Relaxed structures from a DFT study of C on Ge's site next to a vacancy of Ge in Ge (Fd-3m)

They can include metastable forms and reference structures, such as a clean host or a free molecule. Learned potentials proposed many of the starting structures, and made any amorphous part.

A periodic cell (CGe254, charge -1, net moment 1 μB), relaxed in r2SCAN:
255
Lattice="-11.352 11.352 11.352 11.352 -11.352 11.352 11.352 11.352 -11.352" pbc="T T T"
Ge 12.775 7.113 -7.094
Ge 9.942 9.937 -7.097
Ge 8.516 5.68 -5.678
Ge 14.194 5.69 -5.674
Ge 11.365 8.533 -5.669
Ge 8.522 11.357 -5.675
Ge 5.679 14.189 -5.676
Ge 7.094 4.257 -4.258
Ge 12.774 4.263 -4.262
Ge 9.938 7.104 -4.26
Ge 7.096 9.937 -4.261
Ge 4.257 12.769 -4.256
Ge 14.188 2.842 -2.837
Ge 5.67 5.673 -2.84
Ge 11.354 5.68 -2.841
Ge 2.834 8.512 -2.836
Ge 8.511 8.514 -2.84
Ge 11.352 11.336 -2.82
Ge 5.677 11.35 -2.834
Ge 2.836 14.192 -2.834
Ge 2.835 19.863 -2.835
Ge 1.417 1.417 -1.415
Ge 7.094 1.419 -1.416
Ge 12.768 1.418 -1.416
Ge 18.45 1.419 -1.418
Ge 4.256 4.254 -1.416
Ge 9.936 4.257 -1.427
Ge 15.613 4.263 -1.422
Ge 1.418 7.091 -1.411
Ge 7.091 7.096 -1.426
Ge 12.771 7.098 -1.419
Ge 4.255 9.929 -1.414
Ge 9.923 9.93 -1.415
Ge 7.097 12.777 -1.42
Ge 4.255 15.619 -1.411
Ge 2.838 0.002 0.003
Ge 8.507 0.002 0.014
Ge 14.187 -0.004 0.002
Ge 19.87 -0.003 0.001
Ge 0.036 2.841 0.038
Ge 5.678 2.84 0.007
Ge 11.345 2.841 0.006
Ge 17.029 2.84 -0.002
Ge 2.84 5.668 0.013
Ge 8.521 5.684 -0.015
Ge 14.192 5.68 -0.002
Ge 5.678 8.505 0.008
Ge 11.351 8.516 0.001
Ge 2.835 11.35 0.005
Ge 8.511 11.355 0.002
Ge 5.676 14.195 0.002
Ge 2.835 17.045 0.012
Ge 0 19.867 0.002
Ge 1.42 -1.415 1.428
Ge 12.762 -1.422 1.421
Ge -1.408 1.417 1.429
Ge 4.254 1.421 1.426
Ge 9.92 1.423 1.431
Ge 15.61 1.417 1.416
Ge 7.109 4.27 1.408
Ge 12.778 4.257 1.415
Ge -1.407 7.089 1.426
Ge 4.261 7.079 1.433
Ge 9.935 7.097 1.416
Ge 1.42 9.923 1.425
Ge 7.091 9.939 1.419
Ge 12.766 9.93 1.43
Ge 4.254 12.774 1.419
Ge 1.396 15.611 1.398
Ge 7.075 -1.351 1.491
Ge 1.483 4.24 1.487
Ge 8.501 -2.817 2.85
Ge 11.337 0.002 2.845
Ge 17.03 -0.014 2.823
Ge -2.833 2.839 2.838
Ge 14.191 2.835 2.839
Ge 8.502 2.859 2.849
Ge 0.016 5.664 2.849
Ge 5.696 5.659 2.85
Ge 11.365 5.684 2.83
Ge -2.833 8.513 2.835
Ge 2.841 8.496 2.847
Ge 8.52 8.525 2.831
Ge -0.002 11.349 2.833
Ge 5.67 11.353 2.842
Ge 2.825 14.196 2.827
Ge 0 17.036 2.834
Ge 2.85 -2.784 2.881
Ge 0.023 0.011 2.856
Ge 5.653 0.101 2.942
Ge 2.928 2.816 2.939
Ge 15.607 -1.428 4.245
Ge 9.942 4.27 4.242
Ge 7.108 7.099 4.243
Ge 7.08 -4.231 4.272
Ge 12.746 -4.235 4.254
Ge 9.859 -1.35 4.276
Ge 1.47 1.384 4.321
Ge 12.766 1.419 4.258
Ge 18.449 1.412 4.25
Ge -1.41 4.249 4.266
Ge 15.61 4.257 4.257
Ge 1.486 7.019 4.276
Ge -4.253 7.095 4.257
Ge 12.777 7.095 4.261
Ge -1.394 9.907 4.259
Ge 4.257 9.926 4.261
Ge 9.932 9.939 4.261
Ge -4.251 12.764 4.255
Ge 1.417 12.77 4.253
Ge 7.097 12.773 4.254
Ge -1.418 15.612 4.254
Ge 4.25 15.617 4.252
Ge 4.214 -1.315 4.36
Ge 6.947 1.69 4.404
Ge 4.525 4.105 4.405
C 5.994 3.155 5.356
Ge 8.507 -5.661 5.676
Ge 14.175 -5.663 5.672
Ge 5.664 -2.789 5.688
Ge 11.31 -2.798 5.672
Ge 17.027 -2.837 5.674
Ge 14.188 -0.004 5.672
Ge 8.407 0.101 5.699
Ge 0.026 2.836 5.674
Ge 11.343 2.839 5.673
Ge 2.934 5.563 5.698
Ge -2.832 5.673 5.676
Ge 8.5 5.658 5.656
Ge 14.191 5.673 5.681
Ge -5.674 8.515 5.677
Ge 0.041 8.47 5.675
Ge 5.677 8.501 5.674
Ge 11.342 8.505 5.674
Ge -2.824 11.338 5.673
Ge 2.836 11.349 5.676
Ge 8.509 11.353 5.681
Ge 0.001 14.192 5.675
Ge 5.676 14.196 5.675
Ge 2.95 0.194 5.915
Ge 6.945 4.103 6.827
Ge 7.098 -7.087 7.101
Ge 12.762 -7.084 7.096
Ge 15.605 -4.256 7.092
Ge 4.252 -4.23 7.1
Ge 9.905 -4.226 7.099
Ge 1.445 -1.38 7.089
Ge 12.765 -1.417 7.095
Ge 6.988 -1.311 7.14
Ge -1.399 1.415 7.096
Ge 9.924 1.421 7.097
Ge 1.527 4.13 7.131
Ge -4.254 4.261 7.102
Ge 12.766 4.254 7.095
Ge -7.093 7.096 7.098
Ge -1.387 7.062 7.099
Ge 4.257 7.079 7.094
Ge 9.917 7.078 7.091
Ge -4.245 9.923 7.097
Ge 1.421 9.925 7.097
Ge 7.09 9.926 7.094
Ge 12.765 9.928 7.096
Ge -1.417 12.769 7.093
Ge 4.256 12.772 7.095
Ge 3.06 2.49 8.295
Ge 5.426 0.206 8.395
Ge 8.411 2.814 8.424
Ge 5.652 5.563 8.418
Ge 8.524 -8.508 8.526
Ge 14.185 -8.512 8.515
Ge 5.673 -5.661 8.509
Ge 11.338 -5.659 8.516
Ge 2.827 -2.819 8.527
Ge 8.468 -2.782 8.501
Ge 11.347 0.002 8.513
Ge -2.828 2.835 8.509
Ge 0.058 5.618 8.494
Ge -5.672 5.688 8.528
Ge 11.338 5.668 8.511
Ge -2.819 8.498 8.516
Ge 2.84 8.503 8.512
Ge 8.503 8.496 8.51
Ge -5.672 11.347 8.515
Ge -0.002 11.348 8.516
Ge 5.674 11.349 8.515
Ge 11.346 11.349 8.516
Ge -2.84 14.187 8.512
Ge 4.221 4.131 9.828
Ge 7.093 -4.239 9.929
Ge 4.266 -1.377 9.906
Ge 9.923 -1.415 9.931
Ge 1.472 1.417 9.882
Ge 7.029 1.381 9.881
Ge 12.766 1.417 9.933
Ge 9.863 4.239 9.868
Ge -1.401 4.252 9.926
Ge 7.074 7.018 9.865
Ge 1.426 7.072 9.925
Ge 12.762 7.091 9.932
Ge -7.096 9.934 9.938
Ge -1.421 9.93 9.941
Ge 4.254 9.925 9.931
Ge 9.925 9.923 9.931
Ge 9.953 -7.092 9.955
Ge -4.255 7.116 9.957
Ge 5.669 -2.819 11.338
Ge 8.495 0.012 11.328
Ge 0.03 2.824 11.322
Ge 5.678 2.835 11.327
Ge 11.313 2.841 11.315
Ge 2.857 5.619 11.295
Ge 8.502 5.663 11.335
Ge 0.004 8.503 11.347
Ge 5.676 8.47 11.31
Ge 8.517 -5.667 11.351
Ge 11.348 -2.837 11.351
Ge 2.82 -0.018 11.353
Ge -2.829 5.678 11.35
Ge -5.673 8.554 11.392
Ge 4.252 7.062 12.739
Ge 7.092 9.907 12.746
Ge 7.097 -7.092 12.77
Ge 4.259 -4.248 12.765
Ge 7.097 -1.415 12.762
Ge -1.405 1.422 12.757
Ge 4.255 1.415 12.751
Ge 9.922 1.416 12.76
Ge 7.086 4.25 12.763
Ge -4.255 4.266 12.772
Ge 1.425 4.252 12.753
Ge -7.1 7.125 12.797
Ge -1.426 7.107 12.777
Ge 9.926 7.089 12.758
Ge 5.677 -5.673 14.188
Ge 2.839 -2.839 14.193
Ge -0.003 0.002 14.193
Ge 5.675 0.004 14.182
Ge -2.832 2.841 14.183
Ge 2.842 2.835 14.18
Ge 8.513 2.839 14.185
Ge -5.676 5.691 14.196
Ge 0 5.679 14.181
Ge 5.675 5.673 14.184
Ge 2.835 8.499 14.171
Ge 8.517 8.513 14.184
Ge 4.261 -1.416 15.607
Ge 1.419 1.425 15.607
Ge -1.421 4.266 15.607
Ge 4.249 4.262 15.606
Ge 7.094 7.096 15.605
Ge 2.833 -0.002 17.026
Ge -0.003 2.843 17.028
Ge 5.675 2.837 17.024
Ge -1.421 1.422 18.449
Ge 4.255 1.417 18.446

A periodic cell (CGe254, net moment 2 μB), relaxed in r2SCAN:
255
Lattice="-11.352 11.352 11.352 11.352 -11.352 11.352 11.352 11.352 -11.352" pbc="T T T"
Ge 12.779 7.114 -7.085
Ge 9.938 9.94 -7.091
Ge 8.518 5.681 -5.68
Ge 14.195 5.685 -5.671
Ge 11.365 8.536 -5.67
Ge 8.512 11.356 -5.674
Ge 5.676 14.189 -5.675
Ge 7.097 4.259 -4.256
Ge 9.94 7.107 -4.253
Ge 7.09 9.933 -4.261
Ge 4.256 12.769 -4.255
Ge 2.835 2.837 -2.835
Ge 14.187 2.84 -2.838
Ge 5.668 5.669 -2.839
Ge 11.351 5.674 -2.84
Ge 2.836 8.509 -2.835
Ge 8.5 8.507 -2.839
Ge 14.177 8.516 -2.815
Ge 5.673 11.348 -2.834
Ge 11.317 11.324 -2.81
Ge 2.836 14.197 -2.829
Ge 8.512 14.188 -2.842
Ge 2.836 19.865 -2.834
Ge 1.418 1.416 -1.413
Ge 7.093 1.419 -1.413
Ge 12.767 1.417 -1.416
Ge 18.455 1.419 -1.412
Ge 4.256 4.251 -1.413
Ge 9.934 4.254 -1.424
Ge 15.611 4.26 -1.423
Ge 1.422 7.088 -1.409
Ge 7.085 7.09 -1.422
Ge 12.764 7.088 -1.413
Ge 4.254 9.926 -1.412
Ge 9.901 9.918 -1.403
Ge 1.418 12.77 -1.417
Ge 7.09 12.776 -1.418
Ge 4.255 15.628 -1.402
Ge 1.413 18.447 -1.414
Ge 2.841 0.004 0.007
Ge 8.506 0.005 0.019
Ge 19.877 -0.005 0.009
Ge 0.039 2.84 0.04
Ge 5.68 2.841 0.01
Ge 11.347 2.841 0.007
Ge 17.027 2.838 -0.003
Ge 2.843 5.667 0.016
Ge 8.521 5.682 -0.013
Ge 14.193 5.675 0
Ge 0.003 8.512 0.002
Ge 5.677 8.504 0.01
Ge 11.346 8.512 0.003
Ge 2.836 11.349 0.006
Ge 8.5 11.354 0.007
Ge 5.671 14.196 0.004
Ge 2.834 17.058 0.027
Ge 0.002 19.869 0.009
Ge 1.426 -1.407 1.438
Ge -1.4 1.421 1.441
Ge 4.255 1.423 1.429
Ge 9.923 1.423 1.433
Ge 15.609 1.416 1.416
Ge 7.112 4.27 1.412
Ge 12.779 4.254 1.417
Ge -1.408 7.09 1.424
Ge 4.261 7.079 1.435
Ge 9.934 7.095 1.419
Ge 1.422 9.924 1.426
Ge 7.085 9.937 1.424
Ge 12.764 9.927 1.427
Ge 4.254 12.773 1.422
Ge 1.399 15.613 1.402
Ge 7.076 -1.35 1.496
Ge 1.482 4.243 1.489
Ge 11.341 0.002 2.844
Ge 17.028 -0.016 2.822
Ge 14.192 2.834 2.839
Ge 19.861 2.838 2.835
Ge 0.014 5.666 2.848
Ge 11.37 5.685 2.829
Ge -2.832 8.513 2.835
Ge 2.843 8.499 2.847
Ge 8.521 8.527 2.832
Ge -0.004 11.347 2.83
Ge 5.668 11.353 2.845
Ge 2.825 14.194 2.829
Ge 0 17.038 2.836
Ge 2.848 -2.758 2.915
Ge 8.503 -2.816 2.852
Ge 0.031 0.01 2.873
Ge 5.661 0.115 2.948
Ge 2.935 2.826 2.94
Ge 8.51 2.863 2.851
Ge 5.701 5.664 2.851
Ge 15.607 -1.436 4.239
Ge 9.951 4.272 4.242
Ge 7.112 7.103 4.245
Ge 7.085 -4.236 4.268
Ge 12.751 -4.24 4.253
Ge 9.869 -1.353 4.275
Ge 1.474 1.415 4.337
Ge 12.77 1.418 4.258
Ge 18.443 1.412 4.25
Ge -1.432 4.261 4.253
Ge 15.608 4.257 4.257
Ge 1.482 7.026 4.272
Ge 12.779 7.098 4.26
Ge -1.396 9.91 4.258
Ge 4.256 9.927 4.263
Ge 9.934 9.939 4.261
Ge -4.251 12.765 4.254
Ge 1.415 12.77 4.253
Ge 7.097 12.771 4.255
Ge -1.42 15.612 4.252
Ge 4.251 15.613 4.255
Ge 4.241 -1.278 4.404
Ge 6.958 1.696 4.407
Ge 4.532 4.11 4.405
C 5.996 3.156 5.359
Ge 8.51 -5.663 5.678
Ge 14.177 -5.667 5.672
Ge 5.673 -2.799 5.698
Ge 11.316 -2.801 5.673
Ge 17.023 -2.842 5.671
Ge 14.188 -0.008 5.67
Ge 8.419 0.1 5.697
Ge -0.008 2.849 5.665
Ge 11.35 2.841 5.673
Ge 2.935 5.575 5.688
Ge -2.843 5.679 5.676
Ge 8.51 5.664 5.651
Ge 14.192 5.675 5.681
Ge -5.677 8.518 5.677
Ge 0.039 8.474 5.675
Ge 5.68 8.504 5.674
Ge 11.347 8.508 5.673
Ge -2.825 11.339 5.673
Ge 2.835 11.349 5.678
Ge 8.512 11.353 5.681
Ge -5.674 14.19 5.672
Ge -0.002 14.189 5.673
Ge 5.678 14.195 5.676
Ge 2.919 0.223 5.973
Ge 6.958 4.108 6.818
Ge 7.101 -7.091 7.102
Ge 12.767 -7.09 7.096
Ge 15.606 -4.259 7.093
Ge 4.253 -4.238 7.103
Ge 9.922 -4.24 7.098
Ge 1.436 -1.383 7.123
Ge 7.037 -1.35 7.134
Ge 12.77 -1.421 7.096
Ge -1.411 1.417 7.098
Ge 9.935 1.42 7.095
Ge 1.474 4.178 7.099
Ge -4.261 4.264 7.103
Ge 12.77 4.257 7.096
Ge -7.095 7.099 7.098
Ge -1.401 7.074 7.093
Ge 4.255 7.085 7.091
Ge 9.923 7.081 7.092
Ge -4.249 9.927 7.095
Ge 1.418 9.928 7.099
Ge 7.093 9.928 7.095
Ge 12.767 9.93 7.097
Ge -7.094 12.77 7.095
Ge -1.419 12.769 7.094
Ge 4.258 12.771 7.096
Ge 1.419 15.611 7.09
Ge 2.919 2.542 8.292
Ge 5.479 0.119 8.395
Ge 8.419 2.818 8.414
Ge 5.661 5.566 8.399
Ge 8.527 -8.511 8.528
Ge 5.676 -5.667 8.511
Ge 11.348 -5.668 8.519
Ge 8.496 -2.807 8.511
Ge 11.353 0.001 8.513
Ge 0.03 5.641 8.505
Ge -5.676 5.692 8.531
Ge 11.341 5.67 8.513
Ge -2.827 8.506 8.519
Ge 2.841 8.508 8.51
Ge 8.506 8.496 8.509
Ge -5.673 11.349 8.517
Ge -0.004 11.35 8.518
Ge 5.679 11.349 8.517
Ge 11.347 11.349 8.517
Ge -2.84 14.186 8.513
Ge 4.241 4.111 9.792
Ge 7.098 -4.247 9.93
Ge 4.267 -1.399 9.913
Ge 9.935 -1.418 9.932
Ge 1.436 1.392 9.898
Ge 7.037 1.381 9.865
Ge 9.869 4.239 9.868
Ge -1.414 4.253 9.926
Ge 7.076 7.019 9.865
Ge 1.426 7.076 9.922
Ge -7.096 9.936 9.94
Ge -1.424 9.931 9.943
Ge 4.256 9.927 9.931
Ge 9.928 9.924 9.935
Ge 9.956 -7.096 9.957
Ge -4.259 7.119 9.959
Ge 5.677 -2.831 11.345
Ge 8.496 0.003 11.321
Ge 0.013 2.833 11.33
Ge 5.673 2.816 11.313
Ge 11.316 2.842 11.316
Ge 2.848 5.599 11.272
Ge 8.503 5.662 11.33
Ge 0.002 8.505 11.349
Ge 5.678 8.469 11.307
Ge 8.52 -5.673 11.354
Ge 2.825 -0.023 11.35
Ge -2.836 5.683 11.355
Ge -5.674 8.56 11.398
Ge 2.836 11.348 11.353
Ge 4.256 7.048 12.723
Ge 7.093 9.908 12.748
Ge 7.092 -7.092 12.766
Ge 4.258 -4.253 12.767
Ge 7.098 -1.416 12.762
Ge -1.412 1.416 12.759
Ge 4.253 1.411 12.752
Ge 9.921 1.417 12.754
Ge 1.427 4.248 12.752
Ge 7.085 4.246 12.75
Ge -4.258 4.264 12.773
Ge -7.096 7.144 12.818
Ge -1.425 7.106 12.777
Ge 9.927 7.09 12.76
Ge 1.413 9.929 12.771
Ge 5.676 -5.675 14.189
Ge 2.841 -2.838 14.191
Ge -0.001 0.002 14.192
Ge 5.676 0.003 14.182
Ge -2.834 2.842 14.185
Ge 2.843 2.833 14.181
Ge 8.51 2.836 14.178
Ge -5.678 5.69 14.2
Ge 0 5.679 14.181
Ge 5.674 5.666 14.176
Ge 2.834 8.488 14.161
Ge 8.516 8.511 14.184
Ge 7.092 -4.252 15.607
Ge 4.259 -1.414 15.606
Ge 1.419 1.424 15.607
Ge -1.42 4.262 15.606
Ge 4.251 4.26 15.605
Ge 7.094 7.093 15.602
Ge 2.835 0 17.026
Ge -0.002 2.842 17.029
Ge -1.419 1.42 18.45

A periodic cell (CGe254, charge -1, net moment 3 μB), relaxed in r2SCAN:
255
Lattice="-11.352 11.352 11.352 11.352 -11.352 11.352 11.352 11.352 -11.352" pbc="T T T"
Ge 11.341 11.356 -8.516
Ge 12.769 7.095 -7.09
Ge 9.918 9.937 -7.096
Ge 8.513 5.683 -5.672
Ge 14.189 5.673 -5.667
Ge 11.345 8.514 -5.672
Ge 8.47 11.366 -5.714
Ge 7.09 9.937 -4.27
Ge 9.909 12.767 -4.279
Ge 7.027 15.591 -4.329
Ge 12.78 4.247 -4.243
Ge 7.119 4.258 -4.234
Ge 18.442 4.256 -4.243
Ge 9.939 7.089 -4.244
Ge 15.612 7.073 -4.233
Ge 12.77 9.909 -4.234
Ge 8.474 14.192 -2.879
Ge 5.673 17.02 -2.853
Ge 2.837 2.841 -2.838
Ge 8.554 2.84 -2.799
Ge 14.193 2.834 -2.806
Ge 19.846 2.829 -2.818
Ge 17.013 5.638 -2.795
Ge 5.678 5.689 -2.847
Ge 11.363 5.664 -2.82
Ge 8.511 8.516 -2.843
Ge 14.187 8.473 -2.799
Ge 11.338 11.349 -2.847
Ge 5.674 11.353 -2.844
Ge 1.415 1.424 -1.416
Ge 7.1 1.417 -1.418
Ge 18.409 1.424 -1.381
Ge 10.005 4.239 -1.352
Ge 4.258 4.265 -1.425
Ge 12.789 7.023 -1.352
Ge 7.104 7.091 -1.419
Ge 4.258 9.934 -1.425
Ge 9.937 9.924 -1.419
Ge 7.094 12.769 -1.425
Ge 4.256 15.606 -1.424
Ge 1.421 18.448 -1.412
Ge 12.864 1.382 -1.335
Ge 15.646 4.163 -1.335
Ge 8.519 0.002 0.002
Ge 5.677 2.84 -0.003
Ge 2.833 5.689 -0.013
Ge 8.528 5.668 0.003
Ge 5.678 8.511 -0.003
Ge 11.359 8.499 0.003
Ge 2.836 11.349 -0.002
Ge 8.517 11.35 -0.003
Ge 0.002 14.185 0.002
Ge 5.679 14.192 -0.002
Ge 2.842 17.025 0.002
Ge 0 19.866 0.003
Ge 11.457 2.816 0.096
Ge 14.212 5.57 0.096
Ge 14.452 0.169 0.169
Ge 16.858 2.576 0.17
Ge 1.415 -1.417 1.424
Ge 7.1 -1.418 1.418
Ge 18.409 -1.381 1.424
Ge 12.864 -1.336 1.382
Ge 4.256 1.418 1.418
Ge 9.943 1.419 1.419
Ge 21.263 1.416 1.416
Ge 18.363 4.163 1.382
Ge 1.414 4.262 1.412
Ge 7.099 4.254 1.42
Ge 4.254 7.096 1.417
Ge 9.947 7.08 1.423
Ge 15.609 7.085 1.419
Ge 1.41 9.927 1.418
Ge 7.099 9.929 1.418
Ge 12.773 9.928 1.42
Ge -1.42 12.768 1.421
Ge 4.258 12.77 1.42
Ge 1.418 15.609 1.421
Ge 12.921 4.107 1.688
Ge 16.858 0.169 2.576
Ge 2.837 -2.838 2.841
Ge 8.554 -2.799 2.841
Ge 14.193 -2.806 2.835
Ge 19.846 -2.818 2.829
Ge 5.677 -0.003 2.84
Ge 11.457 0.095 2.816
Ge 2.833 2.838 2.838
Ge 8.523 2.84 2.84
Ge 19.834 2.834 2.835
Ge 16.932 5.57 2.816
Ge -0.009 5.673 2.838
Ge 5.674 5.673 2.834
Ge 2.835 8.514 2.838
Ge 8.522 8.506 2.841
Ge 14.188 8.504 2.84
Ge -0.013 11.338 2.842
Ge 5.678 11.349 2.841
Ge -2.839 14.19 2.841
Ge 2.838 14.19 2.843
Ge -0.004 17.032 2.84
Ge 11.366 5.661 2.858
C 13.872 3.155 3.156
Ge 12.921 1.688 4.107
Ge 15.339 4.107 4.107
Ge 12.78 -4.243 4.247
Ge 10.005 -1.352 4.239
Ge 15.646 -1.335 4.163
Ge 18.363 1.382 4.163
Ge -1.433 4.247 4.247
Ge 7.119 -4.235 4.258
Ge 18.442 -4.243 4.256
Ge 4.258 -1.425 4.265
Ge 1.414 1.412 4.262
Ge 7.099 1.419 4.254
Ge 4.255 4.258 4.258
Ge 9.925 4.271 4.271
Ge 1.413 7.095 4.259
Ge 7.088 7.096 4.255
Ge 12.757 7.103 4.271
Ge -1.442 9.909 4.258
Ge 4.252 9.935 4.26
Ge 9.931 9.939 4.255
Ge -4.251 12.77 4.265
Ge 1.413 12.764 4.261
Ge 7.092 12.776 4.26
Ge -1.42 15.61 4.262
Ge 4.263 15.614 4.261
Ge 17.013 -2.795 5.638
Ge 14.212 0.095 5.57
Ge 16.932 2.816 5.57
Ge 8.513 -5.672 5.683
Ge 14.189 -5.667 5.673
Ge 5.678 -2.847 5.689
Ge 11.363 -2.82 5.664
Ge 2.833 -0.014 5.689
Ge 8.528 0.003 5.668
Ge -0.009 2.838 5.673
Ge 5.674 2.833 5.673
Ge 11.366 2.858 5.662
Ge -2.857 5.664 5.664
Ge 2.836 5.68 5.68
Ge 8.5 5.683 5.683
Ge 14.169 5.661 5.662
Ge -0.004 8.514 5.683
Ge 5.673 8.514 5.676
Ge 11.344 8.527 5.683
Ge -2.829 11.349 5.689
Ge 2.839 11.356 5.687
Ge 8.513 11.354 5.676
Ge -5.663 14.194 5.689
Ge 0.002 14.19 5.685
Ge 5.671 14.188 5.687
Ge 12.789 -1.352 7.023
Ge 12.769 -7.09 7.095
Ge 9.939 -4.245 7.089
Ge 15.612 -4.233 7.073
Ge 7.104 -1.419 7.091
Ge 4.254 1.417 7.096
Ge 9.947 1.423 7.08
Ge 15.609 1.419 7.085
Ge 1.413 4.258 7.095
Ge 7.088 4.254 7.096
Ge 12.757 4.271 7.103
Ge -1.432 7.089 7.089
Ge 4.254 7.104 7.104
Ge 9.93 7.098 7.098
Ge 15.604 7.08 7.08
Ge -4.257 9.924 7.091
Ge 1.42 9.937 7.109
Ge 7.096 9.931 7.09
Ge -7.093 12.773 7.096
Ge -1.397 12.767 7.119
Ge 4.26 12.768 7.116
Ge 9.924 12.773 7.104
Ge 11.345 -5.672 8.514
Ge 8.511 -2.843 8.516
Ge 14.187 -2.799 8.473
Ge 5.678 -0.003 8.511
Ge 11.359 0.003 8.499
Ge 2.835 2.838 8.514
Ge 8.522 2.84 8.506
Ge 14.188 2.84 8.505
Ge -0.004 5.683 8.514
Ge 5.673 5.675 8.514
Ge 11.344 5.683 8.527
Ge -2.833 8.516 8.516
Ge 2.846 8.533 8.534
Ge 8.513 8.514 8.514
Ge 14.187 8.506 8.506
Ge -5.674 11.35 8.511
Ge 5.69 11.337 8.52
Ge 0.037 11.366 8.557
Ge 9.918 -7.096 9.938
Ge 7.09 -4.271 9.937
Ge 12.77 -4.235 9.909
Ge 4.258 -1.425 9.934
Ge 9.937 -1.419 9.924
Ge 1.41 1.418 9.927
Ge 7.099 1.418 9.929
Ge 12.773 1.419 9.928
Ge -1.442 4.258 9.909
Ge 4.252 4.26 9.935
Ge 9.931 4.254 9.94
Ge -4.257 7.091 9.924
Ge 1.42 7.109 9.938
Ge 7.096 7.089 9.931
Ge -7.094 9.929 9.929
Ge -1.406 9.937 9.937
Ge 9.938 9.931 9.931
Ge 4.251 9.97 9.971
Ge 11.338 -2.847 11.35
Ge 2.836 -0.002 11.349
Ge 8.517 -0.003 11.35
Ge -0.013 2.842 11.339
Ge 5.678 2.841 11.35
Ge -2.829 5.689 11.35
Ge -5.674 8.511 11.35
Ge 5.69 8.52 11.337
Ge -8.517 11.349 11.35
Ge 8.507 11.337 11.337
Ge 11.341 -8.516 11.357
Ge 8.47 -5.714 11.366
Ge 5.674 -2.844 11.354
Ge 2.839 5.686 11.357
Ge 8.513 5.675 11.354
Ge 0.037 8.557 11.366
Ge 9.909 -4.279 12.768
Ge 7.094 -1.425 12.77
Ge -1.42 1.421 12.769
Ge 4.258 1.42 12.77
Ge -4.251 4.265 12.77
Ge 1.413 4.261 12.764
Ge 7.092 4.26 12.776
Ge -7.093 7.096 12.773
Ge -1.397 7.118 12.768
Ge 4.26 7.116 12.768
Ge 9.924 7.104 12.773
Ge 8.474 -2.879 14.193
Ge 0.002 0.001 14.186
Ge 5.679 -0.002 14.192
Ge -2.839 2.841 14.19
Ge 2.838 2.842 14.19
Ge -5.663 5.689 14.194
Ge 0.002 5.684 14.19
Ge 5.671 5.686 14.188
Ge 7.027 -4.329 15.591
Ge 4.256 -1.424 15.606
Ge 1.418 1.42 15.61
Ge -1.42 4.262 15.611
Ge 4.263 4.261 15.614
Ge 5.673 -2.853 17.02
Ge 2.842 0.001 17.025
Ge -0.004 2.84 17.032
Ge 1.421 -1.413 18.448
Ge 0 0.002 19.866
